DFT results

orthorhombic Ca2Pd2Si [No. 43] by r2SCAN -> G-modulus 28.0 GPa, elastic modulus 73.9 GPa, Poisson's ratio ν 0.32, density 5.08 g/cm³, hydrostatic bulk modulus 68.7 GPa, universal anisotropy factor A_U 0.30
monoclinic S8Tl2U3 [No. 12] by r2SCAN+rVV10 -> Tl 6s orbital occupancy per atom 1.9, DOS-weighted average of E − E_F over occupied Tl 6s states -4.46 eV, Tl 6p orbital occupancy per atom 0.8, U 6d orbital occupancy per atom 2.5, U 5f orbital occupancy per atom 2.8, DOS-weighted average of E − E_F over occupied U 5f states -1.44 eV
NH4VO(PO4)·H2O [P21] by r2SCAN+U+rVV10 -> P 3p orbital occupancy per atom 1.1, band center ε_3p − E_VBM of occupied P states -6.00 eV, O 2p orbital occupancy per atom 5.0, band center ε_2p − E_VBM of occupied O states -4.07 eV
orthorhombic Ca2SnZn2 [No. 71] by r2SCAN -> g(E_F) 0.36 per eV per atom
monoclinic AsP2Sb [No. 8] by r2SCAN+rVV10 -> As 4p orbital occupancy per atom 3.2, band center ε_4p − E_VBM of occupied As states -3.86 eV, P 3p orbital occupancy per atom 3.4, band center ε_3p − E_VBM of occupied P states -4.21 eV
rhombohedral InSe2Y [No. 166] by r2SCAN+rVV10 -> G-modulus 25.3 GPa, elastic modulus 63.3 GPa, Poisson's ratio ν 0.25, density 5.36 g/cm³, hydrostatic bulk modulus 42.9 GPa, universal anisotropy factor A_U 0.69
tetragonal Ga3IrSc4 [No. 123] by r2SCAN -> orbital-resolved DOS at E_F for Sc 3d (eV⁻¹ per Sc atom) 0.44, orbital-resolved DOS at E_F for Ir 5d (eV⁻¹ per Ir atom) 0.80, orbital-resolved DOS at E_F for Ga 4s (eV⁻¹ per Ga atom) 0.046, orbital-resolved DOS at E_F for Ga 4p (eV⁻¹ per Ga atom) 0.16
trigonal CIn2NTi4 [No. 164] by r2SCAN -> imaginary part of the interband dielectric function at 3 eV 13, imaginary part of the interband dielectric function at 5 eV 12
cubic Cu3F12LaLi4 [No. 204] by r2SCAN+U -> avg. Bader vol. (Li) 2.7 Å^3, avg. Bader vol. (La) 16.2 Å^3, avg. Bader vol. (Cu) 11.0 Å^3, avg. Bader vol. (F) 12.1 Å^3
monoclinic MnSe6Ti2 [No. 12] by r2SCAN+rVV10 -> volume dependence of the magnetic moment, ∂ln m/∂ln V 0.07, hydrostatic bulk modulus 28.1 GPa
tetragonal GePdZr4 [No. 124] by r2SCAN -> electric field gradient V_zz at Zr 4.06 ×10²¹ V/m², electric field gradient asymmetry η at the zirconium nucleus 0.62, magnitude of e²qQ/h at the Zr site 17.3 MHz, highest Zr NQR frequency 4.87 MHz, electric field gradient V_zz at Pd -6.26 ×10²¹ V/m², electric field gradient asymmetry η at the palladium nucleus 0.00
orthorhombic HfIn2 [No. 63] by r2SCAN -> Hf 5d orbital occupancy per atom 3.1, DOS-weighted average of E − E_F over occupied Hf 5d states -1.79 eV, In 5s orbital occupancy per atom 1.0, DOS-weighted average of E − E_F over occupied In 5s states -5.67 eV, In 5p orbital occupancy per atom 2.1, DOS-weighted average of E − E_F over occupied In 5p states -3.17 eV
trigonal Cs2GdLaO4 [No. 164] by r2SCAN -> Cs 5p orbital occupancy per atom 5.9, band center ε_5p − E_VBM of occupied Cs states -7.93 eV, La 5d orbital occupancy per atom 1.2, band center ε_5d − E_VBM of occupied La states -1.44 eV, La 4f orbital occupancy per atom 0.2, band center ε_4f − E_VBM of occupied La states -0.64 eV
monoclinic Gd5Ru2 [No. 15] by r2SCAN -> magnetization M 5.31 μ_B/atom
rhombohedral GeTe3V [No. 148] by r2SCAN+rVV10 -> cell volume per atom 28.2 A^3/atom
tetragonal Au3Hf2Ru [No. 99] by r2SCAN -> orbital-resolved DOS at E_F for Hf 5d (eV⁻¹ per Hf atom) 0.27, orbital-resolved DOS at E_F for Ru 4d (eV⁻¹ per Ru atom) 0.20, orbital-resolved DOS at E_F for Au 5d (eV⁻¹ per Au atom) 0.025
orthorhombic F2IrO [No. 29] by r2SCAN+rVV10 -> cell volume per atom 11.2 A^3/atom
V2PdPt9 [P4/mmm] by r2SCAN -> Weiss temperature 282 K
Co2PdPt [Cmmm] by r2SCAN -> Co spin moment magnitude (with SOC) 2.18 Bohr magnetons, Pd spin moment magnitude (with SOC) 0.37 Bohr magnetons, Pt spin moment magnitude (with SOC) 0.39 Bohr magnetons, total spin magnetic moment with spin-orbit coupling 4.84 μB per formula unit
orthorhombic BrSeY [No. 59] by r2SCAN+rVV10 -> m_dh* 1.9 m_0, 300 K effective density of valence-band states N_V 6.4e+19 per cm³, VB1–VB2 splitting 0.03 eV
monoclinic Ag2F8IrK [No. 10] by r2SCAN -> orbital-resolved DOS at E_F for Ag 4d (eV⁻¹ per Ag atom) 0.31, orbital-resolved DOS at E_F for Ir 5d (eV⁻¹ per Ir atom) 0.39, orbital-resolved DOS at E_F for F 2p (eV⁻¹ per F atom) 0.066
orthorhombic La9Ni5O19 [No. 42] by r2SCAN+U shifted to the HSE06 gap -> calculated E_onset − E_g 0.33 eV, E_onset (direct absorption, α = 10/μm) 1.73 eV, coefficient of direct absorption for 589 nm light 11 per μm, η_max of an ideal 0.5 μm thick solar cell (direct transitions only) 21.4 %
trigonal Cu2Mg3Pt [No. 164] by r2SCAN -> orbital-resolved DOS at E_F for Pt 5d (eV⁻¹ per Pt atom) 0.19, orbital-resolved DOS at E_F for Cu 3d (eV⁻¹ per Cu atom) 0.063
tetragonal CoPt2 [No. 139] by r2SCAN -> real part of the relative permittivity at 633 nm -17, dielectric loss factor ε″ at 633 nm wavelength 25